Calculations on O diffusion along the coincidence interface of Cu(111) with Al-terminated wurtzite AlN(0001) (13:9 supercell match, relative rotation 13.9°, with the strain (-2.2% and -2.2%) applied to AlN) with DFT (PBEsol) (remark: the same calculation in r2SCAN missed its lab check; an idealized interface) yield an interstitial O migration energy along [-101] of 0.69 eV and an interstitial O migration energy along [1-21] of 0.69 eV.